hafnium silicon telluride (P4/nmm), after r2SCAN structural relaxation | LAK + Boltzmann transport with a constant mean free path (remark: not checked against measurements; without dispersion, so weakly bound layers or chains may lie too far apart) | [ρ(B) − ρ(0)]/ρ(0) (orbital, B ⊥ J, mean of three axes, Bλ = 100 T nm) 3.2 % | [ρ(B) − ρ(0)]/ρ(0) (orbital, B ⊥ J, mean of three axes, Bλ = 1000 T nm) 94 % | orbital Δρ∥/ρ0 averaged over three axes at Bℓ = 100 T·nm 2.8 % | orbital Δρ∥/ρ0 averaged over three axes at Bℓ = 1000 T·nm 58 %
unsupported (-111) nanosheet comprising 5 cationic layers of m-HfO2 (P21/c), double-sided HCl adsorption, 3 per side per 44 Å² cell | r²SCAN+rVV10 (remark: not checked against measurements) | layer-resolved ECoN averaged over both slab faces, cation layer 1 from the surface 6.7 | layer-resolved ECoN averaged over both slab faces, cation layer 2 from the surface 6.7 | layer-resolved ECoN averaged over both slab faces, cation layer 3 from the surface 6.7
O interstitial in an amorphous SiO2 stack between TaN(001) electrodes with 4.0 nm⁻² excess O, at interface 2, 2.1 Å away from the last atomic plane of the electrode, 8.0×10¹³ cm⁻² | LAK (remark: one site in one model; not checked against measurements) | defect formation energy, EF set by the metal electrode, μ from the total energy of the O2 molecule -3.84 eV
Si-Ge bond oxidation in SiGe (modeled as a Si(GeH3)2(OH)-GeH3 cluster) by peracetic acid (PAA) in aqueous solution, 1 M etchant, +3 explicit H2O, multi-step oxidation | PBE0-D3(BJ)/SMD//B3LYP-D4 (remark: this method missed its lab check) | G_rel of the reactant complex (RC) at 25 °C, with the infinitely separated reactants set to zero 16.2 kJ/mol | free energy of TS1 with respect to the isolated reactants at 25 °C (Si–O formation with 2 H transfers) 77.2 kJ/mol | ΔG of the adduct intermediate with respect to the separate reactants at 25 °C 73.6 kJ/mol | ΔG(TS2) vs. separated reactants (Ge–O forming, Si–Ge and O–O breaking, 25 °C) 78.7 kJ/mol | Gibbs free energy of the product complex relative to the separated reactants at 25 °C -418.4 kJ/mol
I atom adsorbed on IrSi(011), Si-terminated, in the setting with b < a < c | detailed balance with unit sticking on optB88-vdW//rev-vdW-DF2 (remark: the same calculation in rev-vdW-DF2 missed its lab check on binding energies) | log10(kd/s⁻¹) for desorption at 200 °C -12.9 | log10(kd/s⁻¹) for desorption at 300 °C -8.2 | log10(kd/s⁻¹) for desorption at 400 °C -4.9
vanadium aluminum carbide (P6_3/mmc), Si diffusing by the vacancy mechanism, substitutional on the Al site, paired with V_Al | RPBE on r²SCAN geometries (remark: not checked against measurements) | Eb(solute–vacancy), with Eb > 0 for attraction 0.18 eV
gas-phase dissociation SiHEt → SiEt + H | PBE0-D3(BJ)//ωB97X-D3(BJ) (remark: not checked against measurements) | bond strength (BDE, 0 K) 3.09 eV
isolated neutral B–As atom pair, lowest-lying state found, unrestricted orbitals | scalar-relativistic r²SCAN | expectation value of the total spin-squared operator S² at r = 0.35 Å 0.00 | expectation value of the total spin-squared operator S² at r = 0.4 Å 0.00 | expectation value of the total spin-squared operator S² at r = 0.45 Å 0.00 | expectation value of the total spin-squared operator S² at r = 0.5 Å 0.00 | expectation value of the total spin-squared operator S² at r = 0.6 Å 0.00 | expectation value of the total spin-squared operator S² at r = 0.7 Å 0.00